First-principles data

| Formula | Case | Functional | Remark | Result |
|---|---|---|---|---|
| N at the Cu(111)/Al-terminated wurtzite AlN(0001) coincidence interface | 1 solute per 0.72 nm², 13:9 surface unit cell match, twist angle 13.9°, AlN strain -2.2% and -2.2% | r2SCAN meta-GGA | this method missed its lab check; an idealized interface, with no sites tried inside the AlN; the conductor would break within itself first; includes a transfer of charge that parted faces wouldn't have | Rice-Wang change in the work of separation per solute atom (negative if embrittling) (solute on the AlN fracture surface) -2.10 eV; change in the work of separation per area (solute on the AlN fracture surface) -0.47 J/m² |
| amorphous mixed oxide of indium, gallium and zinc in the atomic proportions 2:1:1 | In atom (bonded to 5 O; to 6 O without the defect; 2.41 Å from the defect) at an O vacancy holding one H (charge +1; as H on metal; the missing O was bonded to 3 In and 1 Zn; nearest metals In at 2.0 Å, Zn at 2.0 Å, In at 2.3 Å, In at 2.4 Å and Ga at 3.2 Å) | LAK on r2SCAN geometries | such values missed their lab check, which had only other elements; a learned potential made the glass | quadrupole coupling C_Q of ¹¹⁵In -98 MHz |
| bixbyite yttrium oxide | vacancy–hydrogen defect pair (V_O–H_i), charge +1, C1 symmetry, local vibrational mode: the highest of 3 | RPBE at r2SCAN's lattice | the H fills the vacancy | harmonic wavenumber 1087 cm-1 |
| pristine Ru(0001) slab | loss peak (mostly the C-H stretch of CH3 bonded to Ru and Si) in the infrared difference spectrum (after less before, reacting groups only, field normal to the surface, 20 cm-1 line width) of the step SiMe3* → SiMe2* + Me* (earlier: SiMe3(NMe2) dissociates at its bond to NMe2), 1.0 nm² surface cell | r2SCAN+rVV10 | not checked against measurements; the product may have lower forms | infrared intensity lost (per cell, as that of one line of the same height) 1.7 km/mol |